Calculated properties

Au2ZnGa (C2/c) was studied in r²SCAN, where its 4p-projected electron count per Ga site in the occupied bands equals 2.4 and its mean energy of the filled gallium 4p states measured from the Fermi level equals -4.03 eV.
Within r²SCAN, YCoB4 (I4/mmm) is found to have an interband imaginary permittivity ε″ at 3 eV of 9.9 and an interband imaginary permittivity ε″ at 5 eV of 7.6.
Within r²SCAN, NiRhIr2 (I-4m2) is found to have a formation enthalpy of 0.0 eV per atom.
Within r²SCAN+rVV10, CrTa3Se8 (P-6m2) is found to have a volume of 22 Å^3/atom.
Within r²SCAN+rVV10, Be2PtBr8 (C2/m) is found to have a 5d-projected electron count per Pt site in the occupied bands of 8.4, a mean energy of the filled platinum 5d states measured from the valence band edge of -3.59 eV, a 4p-projected electron count per Br site in the occupied bands of 5.2 and a mean energy of the filled bromine 4p states measured from the valence band edge of -2.12 eV.
Within r²SCAN+rVV10, AgHgBr2Cl (P2_1/m) is found to have a conduction-band effective mass 12° off the bc-plane normal of 0.24 m0, an effective electron mass in the b direction of 0.34 m0 and an electron effective mass in a direction tilted 12 degrees from the c axis of 0.53 m0.
Rb5PaO5 (C2/c) was studied in r²SCAN, where its 4p-projected electron count per Rb site in the occupied bands equals 5.9, its mean energy of the filled rubidium 4p states measured from the valence band edge equals -10.60 eV, its 6d-projected electron count per Pa site in the occupied bands equals 1.9, its mean energy of the filled protactinium 6d states measured from the valence band edge equals -2.17 eV, its 5f-projected electron count per Pa site in the occupied bands equals 1.5 and its mean energy of the filled protactinium 5f states measured from the valence band edge equals -1.25 eV.
KMo2SbO8 (P-1) was studied in r²SCAN, where its average Bader charge of K equals 0.90 e, its average Bader charge of Mo equals 2.76 e, its average Bader charge of Sb equals 2.08 e and its average Bader charge of O equals -1.06 e.
V6MnNi (P4/mmm) was studied in r²SCAN, where its volume equals 13 Å^3/atom.
Within r²SCAN+rVV10 shifted to the HSE06 gap, Na2PbCeSe4 (P2/m) is found to have a theoretical E_onset − Eg of 0.34 eV, a photon energy hν at the 10 per micron onset of direct absorption of 2.12 eV, a 589 nm absorption coefficient due to k-conserving transitions of 9.3 per μm and a η_max of an ideal 0.5 μm thick solar cell (direct transitions only) of 24.0 %.
Within r²SCAN, WPd7Pt4 (P-1) is found to have a dNN(W–Pt) of 2.68 Å, a dNN(Pd–Pt) of 2.71 Å, a Pt–Pt nearest-neighbor distance of 2.71 Å and a Pd–Pd nearest-neighbor distance of 2.73 Å.
Within HSE06, C7H11NO4S (P-1) is found to have a theoretical Eg (direct) of 5.21 eV and a theoretical band gap with SOC of 5.21 eV.